Simulation summary

Calculations on the (Al_B + O_N) complex in h-BN [P63/mmc] (at the measured lattice, charge 0, spin 1/2, about Cs symmetry, nucleus: B with 3 N at 1.44 to 1.45 Å, 2.51 Å from the atom with the most spin, mean of 2 alike) with HSE06 hybrid DFT (remark: in a test radical the isotropic part was over 25% off the all-electron value) yield a ¹¹B Fermi contact term A_iso of -1.07 MHz and a b(¹¹B) (A∥ = a + 2b) of -0.77 MHz.